DFT results

a-Si0.57B0.28Ba0.15O0.93N0.52 by r2SCAN meta-GGA (remark: a learned potential made the glass) => static dielectric constant 7.04
a-Ge50Se30S20 by r2SCAN meta-GGA (remark: a learned potential made the glass) => static dielectric constant 22.2
a-(Al2O3)0.642(La2O3)0.245(TiO2)0.113 by r2SCAN meta-GGA (remark: a learned potential made the glass) => static dielectric constant 13.7
a-(Nb2O5)0.37(TiO2)0.411(SiO2)0.219 by r2SCAN meta-GGA (remark: a learned potential made the glass) => static dielectric constant 18.7
amorphous Nb58La18Ge13Ga11 oxide by r2SCAN meta-GGA (remark: a learned potential made the glass) => static dielectric constant 18.0
amorphous Hf67Si33 oxide by r2SCAN meta-GGA (remark: a learned potential made the glass) => static dielectric constant 12.4
a-Si0.78Zr0.22O1.26N0.49 by r2SCAN meta-GGA (remark: a learned potential made the glass) => static dielectric constant 8.29
a-(Al2O3)0.342(HfO2)0.658 by r2SCAN meta-GGA (remark: a learned potential made the glass) => static dielectric constant 13.8
amorphous In18Sb10Te72 by r2SCAN meta-GGA (remark: a learned potential made the glass) => static dielectric constant 34.0
a-(HfO2)0.919(Al2O3)0.081 by r2SCAN meta-GGA (remark: a learned potential made the glass) => static dielectric constant 16.8
a-Si62C38 (2.505 g/cm3) by r2SCAN meta-GGA (remark: a learned potential made the glass) => static dielectric constant 15.8
a-Ga5Ge11As25Te59 (at.%) by r2SCAN meta-GGA (remark: a learned potential made the glass) => static dielectric constant 22.0
a-(ZrO2)0.444(HfO2)0.321(Al2O3)0.142(Y2O3)0.093 by r2SCAN meta-GGA (remark: a learned potential made the glass) => static dielectric constant 17.0
a-(ZrO2)0.6(BaO)0.4 by r2SCAN meta-GGA (remark: a learned potential made the glass) => static dielectric constant 18.7
a-(Ta2O5)0.399(TiO2)0.601 by r2SCAN meta-GGA (remark: a learned potential made the glass) => static dielectric constant 23.5
a-Te60Ge30As10 by r2SCAN meta-GGA (remark: a learned potential made the glass) => static dielectric constant 29.9
amorphous Si54Mg46 oxide by r2SCAN meta-GGA (remark: a learned potential made the glass) => static dielectric constant 6.22
amorphous Si90Zr10 oxide by r2SCAN meta-GGA (remark: a learned potential made the glass) => static dielectric constant 4.42
a-(SiO2)0.71(BaO)0.29 by r2SCAN meta-GGA (remark: a learned potential made the glass) => static dielectric constant 7.50
a-SnO2–Ga2O3–In2O3 (63 mol% SnO2, 24 mol% Ga2O3, 13 mol% In2O3) by r2SCAN meta-GGA (remark: a learned potential made the glass) => static dielectric constant 14.4
a-HfO2–ZrO2–TiO2 (42 mol% HfO2, 36 mol% ZrO2, 22 mol% TiO2) by r2SCAN meta-GGA (remark: a learned potential made the glass) => static dielectric constant 23.1
a-Si0.88Ba0.12O0.66N0.81 by r2SCAN meta-GGA (remark: a learned potential made the glass) => static dielectric constant 8.06
a-Al0.81La0.19O1.07N0.29 by r2SCAN meta-GGA (remark: a learned potential made the glass) => static dielectric constant 12.2
amorphous Hf65Zr26La9 oxynitride with 15% N by r2SCAN meta-GGA (remark: a learned potential made the glass) => static dielectric constant 23.7
a-Ge32As28Se22S18 (at.%) by r2SCAN meta-GGA (remark: a learned potential made the glass) => static dielectric constant 15.9
a-(Al2O3)0.546(HfO2)0.319(La2O3)0.134 by r2SCAN meta-GGA (remark: a learned potential made the glass) => static dielectric constant 13.4
a-(Nb2O5)0.307(GeO2)0.523(TiO2)0.17 by r2SCAN meta-GGA (remark: a learned potential made the glass) => static dielectric constant 14.1
a-(In2O3)0.77(HfO2)0.23 by r2SCAN meta-GGA (remark: a learned potential made the glass) => static dielectric constant 17.0
amorphous Si74N26 at 2.458 g/cm³ by r2SCAN meta-GGA (remark: a learned potential made the glass) => static dielectric constant 14.7
a-(Ta2O5)0.388(TiO2)0.45(Al2O3)0.163 by r2SCAN meta-GGA (remark: a learned potential made the glass) => static dielectric constant 18.7
amorphous Ta40Ti39Nb21 oxide by r2SCAN meta-GGA (remark: a learned potential made the glass) => static dielectric constant 22.5
a-In2O3–SnO2–Ga2O3 (40.9 mol% In2O3, 48.5 mol% SnO2, 10.6 mol% Ga2O3) by r2SCAN meta-GGA (remark: a learned potential made the glass) => static dielectric constant 15.1